DFT results

HSE06 predicts that Hf on Si's site near the interface of SiO2 on Si0.75Ge0.25(001) strained to Si (1.4 Å from interface 1 in a-SiO₂, coordinated by 4 O) (remark: one site in one model; shallow levels aren't counted) has a lowest-energy charge state over the entire Si₀.₇₅Ge₀.₂₅ bandgap of 0.00 e.